According to HSE, a defect pair of W substituting for Hf and a native O interstitial (W_{Hf}–O_{i}) in monoclinic HfO2 has a metastable (3+/4+) thermodynamic transition level above the valence band edge of 0.63 eV, a metastable (3+/4+) thermodynamic transition level below the conduction band edge of 5.09 eV, a metastable (0/+) thermodynamic transition level above the valence band edge of 1.44 eV and a metastable (0/+) thermodynamic transition level below the conduction band edge of 4.28 eV.
At the HSE level, a defect pair of Cl substituting for O and Hf substituting for Al (Cl_{O}–Hf_{Al}) in alpha-Al2O3 (remark: the host may rearrange around Cl_O–Hf_Al(-2); Cl_O–Hf_Al(-1) is lower with its parts further apart) shows a metastable (2-/-) thermodynamic transition level above the valence band edge of 6.98 eV and a metastable (2-/-) thermodynamic transition level below the conduction band edge of 1.13 eV.
According to r²SCAN, a defect pair of Ca substituting for Zr and N substituting for O (Ca_{Zr}–N_{O}) in monoclinic O2Zr (remark: Ca_Zr–N_O(-1) is lower with its parts further apart) has a metastable (2-/-) thermodynamic transition level above the valence band edge of 1.65 eV.
According to r²SCAN, a vacancy of O next to a vacancy of O in alpha-quartz GeO2 (P3121) has a metastable (0/+) thermodynamic transition level above the valence band edge of 1.33 eV.